Simulation summary

1. amorphous HfO2 with 6.7 OH per nm², O atom (in C4H10AlO; bonded to C and Al, and to Hf of the surface) of the adsorbed product of the step O-H* + AlMe2(OiPr) → O-AlMe(OiPr)* + CH4, coverage 0.84 per nm²: r2SCAN ΔSCF on r2SCAN+rVV10 geometries (remark: its lab check passed, but had no case like this; one small patch, and a learned potential made the glass; the product may have lower forms) core-level O 1s binding energy (from the vacuum level of the adsorbate-free surface, calibrated to one measured line) 536.29 eV, core-level O 1s binding-energy shift (relative to the substrate's own line) 1.94 eV, initial-state part of the O 1s shift (relative to the substrate's own line) 0.98 eV, final-state (screening) part of the O 1s shift (relative to the substrate's own line) 0.96 eV
2. bare (0001) surface of α-Al2O3, surface O atom (bonded to 3 Al, and to Si of the adsorbate; level with the adsorbate-free surface's top heavy atom) beside intact adsorbed SiH2, adsorbed at a surface density of 0.73 × 10¹⁴ per cm²: HSE06 ΔSCF on r2SCAN+rVV10 geometries (remark: its lab check passed, but had no case like this; at best metastable, as a reacted form is lower) core-level O 1s binding energy (from the vacuum level of the adsorbate-free surface, calibrated to one measured line) 536.31 eV, core-level O 1s binding-energy shift (relative to the substrate's own line) 1.07 eV
3. monoclinic ZrO2(010) between TiN(001) electrodes with 5.5 more O per nm², O atom (bonded to 1 B at 1.35 Å, 1 Zr at 1.97 Å and 1 Ti at 2.13 Å; bonded to the added B; 1.7 Å into the monoclinic ZrO2(010) from the electrode's outer plane) at interstitial B (1.2 Å outside the electrode's outer plane) in a stack: PBEsol ΔSCF on r2SCAN geometries (remark: atoms' shifts narrowly missed their lab check; one small model of the interface; includes a wider rearrangement of the stack; the oxide's binding energies are probably too high) core-level O 1s binding energy (from the Fermi level, calibrated to one measured line) 531.66 eV
4. hydroxylated wurtzite ZnO(0001) (5.6 bridging OH/nm²), surface O atom (bonded to H and 2 Zn; 0.2 Å above the adsorbate-free surface's top heavy atom) beside intact adsorbed EtSH, adsorbed at a surface density of 0.92 × 10¹⁴ per cm²: HSE06 ΔSCF on r2SCAN+rVV10 geometries (remark: its lab check passed, but had no case like this; the slab has an unscreened polarization field; the slab's own field lowers the top's lines by roughly 0.2 eV against the substrate's; at best metastable, as a reacted form is lower; a bond of the surface opens) core-level O 1s binding energy (from the vacuum level of the adsorbate-free surface, calibrated to one measured line) 534.24 eV, core-level O 1s binding-energy shift (relative to the substrate's own line) 1.12 eV
5. (101) face of alpha-cristobalite SiO2 carrying 4.9 hydroxyls per square nanometre as single silanols, surface O atom (bonded to Si, and to Ni of the adsorbate; accepting an H bond from O; level with the adsorbate-free surface's top heavy atom) beside the adsorbed product of the step O-H* + Ni(iPr-amd)2 → O-Ni(iPr-amd)* + HiPr-amd (iPr-amd = N,N'-diisopropylacetamidinato), adsorbed at a surface density of 0.61 × 10¹⁴ per cm²: PBEsol ΔSCF on r2SCAN+rVV10 geometries (remark: its lab check passed, but had no case like this; the product may have lower forms) core-level O 1s binding energy (from the vacuum level of the adsorbate-free surface, calibrated to one measured line) 536.25 eV, core-level O 1s binding-energy shift (relative to the substrate's own line) -1.70 eV
6. monoclinic ZrO2(001) hydroxylated to 7.5 bridged OH groups/nm², surface O atom (bonded to H and 2 Zr, and to Al of the adsorbate; 0.1 Å above the adsorbate-free surface's top heavy atom) beside the adsorbed product of the step O-H* + AlMe2Cl → O-AlMeCl* + CH4, adsorbed at a surface density of 0.93 × 10¹⁴ per cm²: HSE06 ΔSCF on r2SCAN+rVV10 geometries (remark: its lab check passed, but had no case like this; the product may have lower forms) core-level O 1s binding energy (from the vacuum level of the adsorbate-free surface, calibrated to one measured line) 537.18 eV, core-level O 1s binding-energy shift (relative to the substrate's own line) 2.13 eV
7. bare bixbyite Y2O3(111), surface O atom (bonded to H and 3 Y; 0.2 Å above the adsorbate-free surface's top heavy atom) beside reacted EtOH (split into C2H5O (on Y) and H (on O)), coverage 0.52 per nm²: r2SCAN ΔSCF on r2SCAN+rVV10 geometries (remark: its lab check passed, but had no case like this; other products may be lower) core-level O 1s binding energy (from the vacuum level of the adsorbate-free surface, calibrated to one measured line) 536.50 eV, core-level O 1s binding-energy shift (relative to the substrate's own line) 2.69 eV, initial-state part of the O 1s shift (relative to the substrate's own line) 1.32 eV, final-state (screening) part of the O 1s shift (relative to the substrate's own line) 1.37 eV
8. hydroxylated anatase TiO2(001) surface (4.7 terminal OH/nm²), surface O atom (bonded to Ti, and to Si of the adsorbate; accepting an H bond from O; 0.1 Å above the adsorbate-free surface's top heavy atom) beside the adsorbed product of the step O-H* + SiCl4 → O-SiCl3* + HCl, adsorbed at a surface density of 0.78 × 10¹⁴ per cm²: PBEsol ΔSCF on r2SCAN+rVV10 geometries (remark: its lab check passed, but had no case like this; the real surface's full reconstruction is left out; the product may have lower forms) core-level O 1s binding energy (from the vacuum level of the adsorbate-free surface, calibrated to one measured line) 536.91 eV, core-level O 1s binding-energy shift (relative to the substrate's own line) 1.22 eV
9. Si(100)(2×1) with 0.5 ML OH and 0.5 ML H paired on each dimer, with OH confined to one side of the row, surface O atom (bonded to H and Si, and to Ti of the adsorbate; level with the adsorbate-free surface's top heavy atom) beside intact adsorbed Ti(OMe)4, adsorbed at a surface density of 0.85 × 10¹⁴ per cm²: r2SCAN ΔSCF on r2SCAN+rVV10 geometries (remark: its lab check passed, but had no case like this; the surface is metastable, as it has a lower form; at best metastable, as a reacted form is lower) core-level O 1s binding energy (from the vacuum level of the adsorbate-free surface, calibrated to one measured line) 536.91 eV
10. hydroxylated h-La2O3(0001) with 10.0 OH nm⁻², surface O atom (bonded to 5 La; 3.4 Å below the adsorbate-free surface's top heavy atom) beside the adsorbed product of the step O-H* + O-AlMe2* → (O)2AlMe* + CH4 (earlier: AlMe3 monomer binds at O-H and loses Me as CH4), adsorbed at a surface density of 0.83 × 10¹⁴ per cm²: r2SCAN ΔSCF on r2SCAN+rVV10 geometries (remark: its lab check passed, but had no case like this; one of several forms of this termination; the surface is metastable, as it has a lower form; the product may have lower forms; a little less sure, as it converged slowly) core-level O 1s binding energy (from the vacuum level of the adsorbate-free surface, calibrated to one measured line) 531.63 eV
11. clean Pd(111) surface, O atom (bonded to H and C, and to Pd of the surface) of intact adsorbed MeOH, adsorbed at a surface density of 0.95 × 10¹⁴ per cm²: r2SCAN ΔSCF on r2SCAN+rVV10 geometries core-level O 1s binding energy (from the Fermi level, calibrated to one measured line) 532.61 eV
12. bare Ir(111), O atom (in O3Ru; bonded to Ru, and to Ir of the surface; one of 2 alike) of the adsorbed product of the step RuO4 → RuO3* + O*, coverage 0.98 per nm²: r2SCAN ΔSCF on r2SCAN+rVV10 geometries (remark: its lab check passed, but had no case like this; the product may have lower forms) core-level O 1s binding energy (from the Fermi level, calibrated to one measured line) 529.66 eV
13. bare β-Ga2O3(010), surface O atom (bonded to 3 Ga; level with the adsorbate-free surface's top heavy atom) beside reacted HCl (split into Cl (on Ga) and H (on O)), coverage 0.73 per nm²: r2SCAN ΔSCF on r2SCAN+rVV10 geometries (remark: its lab check passed, but had no case like this; the surface is metastable, as it has a lower form; other products may be lower) core-level O 1s binding energy (from the vacuum level of the adsorbate-free surface, calibrated to one measured line) 536.54 eV, core-level O 1s binding-energy shift (relative to the substrate's own line) 0.20 eV, initial-state part of the O 1s shift (relative to the substrate's own line) 0.26 eV, final-state (screening) part of the O 1s shift (relative to the substrate's own line) -0.06 eV
14. OH-terminated bixbyite In2O3(111) with a bridging OH density of 3.4 nm⁻², O atom (in CH4InO; bonded to H and In; accepting an H bond from O) of the adsorbed product of the step O-InMe2* + H2O → O-InMe(OH)* + CH4 (earlier: InMe3 binds at O-H and loses Me as CH4), adsorbed at a surface density of 0.56 × 10¹⁴ per cm²: HSE06 ΔSCF on r2SCAN+rVV10 geometries (remark: its lab check passed, but had no case like this; the product may have lower forms) core-level O 1s binding energy (from the vacuum level of the adsorbate-free surface, calibrated to one measured line) 535.79 eV, core-level O 1s binding-energy shift (relative to the substrate's own line) 1.97 eV
15. amorphous InGaZnO4 bearing 6.9 OH groups per square nanometer, surface O atom (bonded to Ga, and to Zr of the adsorbate; 0.4 Å below the adsorbate-free surface's top heavy atom) beside the adsorbed product of the step O-H* + O-Zr(NEtMe)3* → (O)2Zr(NEtMe)2* + HNEtMe (earlier: Zr(NEtMe)4 binds at O-H and loses NEtMe as HNEtMe), adsorbed at a surface density of 0.86 × 10¹⁴ per cm²: PBEsol ΔSCF on r2SCAN+rVV10 geometries (remark: its lab check passed, but had no case like this; one small patch, and a learned potential made the glass; the surface is metastable, as it has a lower form; the product may have lower forms) core-level O 1s binding energy (from the vacuum level of the adsorbate-free surface, calibrated to one measured line) 534.58 eV, core-level O 1s binding-energy shift (relative to the substrate's own line) -0.07 eV
16. orthorhombic Hf0.5Zr0.5O2 capacitor with TiN(111) electrodes and an excess of 5.6 oxygen atoms per nm², O atom (bonded to 1 Si at 1.65 Å, 1 Zr at 2.11 Å and 1 Hf at 2.12 Å; bonded to the added Si; 3.8 Å into the orthorhombic Hf0.5Zr0.5O2 from the electrode's outer plane that the polarization points away from) at Si on Zr's site (3.2 Å into the orthorhombic Hf0.5Zr0.5O2 from the electrode's outer plane that the polarization points away from) in a stack: PBEsol ΔSCF on r2SCAN geometries (remark: atoms' shifts narrowly missed their lab check; one small model of the interface; the oxide has a head-to-head domain wall; the oxide's binding energies are probably too high) core-level O 1s binding energy (from the Fermi level, calibrated to one measured line) 532.17 eV
17. clean W(110) surface, O atom (bonded to C, and to W of the surface) of intact adsorbed RuCpEt(CO)2, adsorbed at a surface density of 0.88 × 10¹⁴ per cm²: r2SCAN ΔSCF on r2SCAN+rVV10 geometries (remark: its lab check passed, but had no case like this) core-level O 1s binding energy (from the Fermi level, calibrated to one measured line) 530.87 eV
18. bare TiN(111), ending in Ti, O atom (bonded to 3 Ti of the surface; one of 4 alike) of reacted RuO4 (split into Ru (on Ti) and 4 × O (on Ti)), adsorbed at a surface density of 1.08 × 10¹⁴ per cm²: RPBE ΔSCF on r2SCAN+rVV10 geometries (remark: its lab check passed, but had no case like this; other products may be lower) core-level O 1s binding energy (from the Fermi level, calibrated to one measured line) 530.10 eV
19. Cl:Si0.5Ge0.5(100)-(2×1) with both atoms of every dimer singly Cl-terminated, O atom (bonded to Si and Ge of the surface) of reacted RuO4 (split into O2Ru (on Ge and Si), O (on Ge and Si) and O (on Si)), adsorbed at a surface density of 0.82 × 10¹⁴ per cm²: HSE06 ΔSCF on r2SCAN+rVV10 geometries (remark: its lab check passed, but had no case like this; one random arrangement of the alloy; other products may be lower) core-level O 1s binding energy (from the vacuum level of the adsorbate-free surface, calibrated to one measured line) 536.55 eV